Computed values

According to DFT (r2SCAN), the (11-21) surface of YHgIn (space group P-62m) has a r2SCAN molecular adsorption energy of CH4 of -0.28 eV.